Calculated properties

Formula; Space group; Case; Theory; Density of states within about 0.4 eV of the Fermi level [states/eV per atom]
β-antimony telluride; C2/m, monoclinic; Sn on the Sb site (site 2 of 2), 1 of 12 replaced; DFT-PBEsol; 0.578
1H-CaAlSi; -; Sn on the Si site, 1 of 8 replaced; DFT-r2SCAN; 0.327